First-principles data

Nd4GaTe3 (P2/c) | r²SCAN+rVV10, from the optical spectrum | plasma energy of the free electrons 2.80 eV
ilmenite-type MnSnO₃ (R-3) | r²SCAN | shear modulus 54 GPa | Young's modulus 145 GPa
rhombohedral BiAlO3 (R3c) | HSE06 | lattice thermal conductivity in its best direction at 300 K by the Boltzmann equation in HSE06 4.45 W/(m K)
ZnBe₃Te₄ (R3m), (11-23)-oriented surface | r²SCAN | surface energy 0.51 J/m²
BaPo (Fm-3m) | r²SCAN | calculated least direct gap 2.26 eV
MnFe₂Ga₃ (P4/mmm), double counting: fixed, bands: r2scan, kelvin: 600 | r²SCAN+DMFT at 600 K with a fixed double counting | resistivity's change with a tenth of the assumed scattering rate 6 % | paramagnet's power factor at 600 K by DMFT 0.1 μW/(cm K²) | paramagnet's electronic thermal conductivity at 600 K by DMFT 9.0 W/(m K)
Tb3P2S (Immm) | r²SCAN (remark: 4f levels left out) | calculated band gap 0.00 eV
CdZn4Se5 (I-4) | HSEsol | net magnetic moment 0.00 μB per atom
LaPd₂Ga₃ (P6/mmm) | r²SCAN | shear modulus 51 GPa | Young's modulus 134 GPa
Y3SnC (Pm-3m), (310) surface | r²SCAN | surface energy 1.34 J/m²
YTe₅ (Cmcm), (010)-oriented surface | r²SCAN+D4 | surface energy 0.11 J/m²
Nb₈Fe (R-3), (10-10)-oriented surface | r²SCAN+rVV10 | work function 4.57 eV
Li₂Pd₃Au₇ (Fmmm) | r²SCAN+rVV10 | net magnetic moment 0.00 μB per atom
Sr₂InF₇ (P2₁/c), (120)-oriented surface | r²SCAN (remark: perhaps lowered by a distortion) | surface energy 0.60 J/m²
Pr2Cu7Al3 (P2/m) | r²SCAN | phonon-limited resistivity at 300 K along the best direction in r2SCAN 16.95 μΩ cm
Tm₅Pt₂Te₂ (Cmce) | r²SCAN | free path beyond which half of the heat is carried at 300 K by the Boltzmann equation in r2SCAN 12.6 nm | share of the heat-carrying phonons' scattering that is by four-phonon collisions at 300 K by the Boltzmann equation in r2SCAN 6.5 %